{"compound": "rhombohedral VZrN₂", "space_group": "R3̄m", "method": "MACE-MPA-0 (machine-learned potential)", "remark": "without LO-TO splitting", "highest Γ-point phonon frequency [cm⁻¹]": 453}
{"compound": "hexagonal Ga₂La", "space_group": "P6/mmm", "system": "under biaxial strain of -1.5% in the (0001) plane", "method": "DFT-PBEsol", "DOS within ~0.2 eV of EF [states/eV per atom]": 0.601, "average vF [10⁵ m/s]": 4.399, "energy relative to the unstrained structure [meV/atom]": 6.281, "half-trace of the in-plane stress tensor (compression negative) [GPa]": -2.908}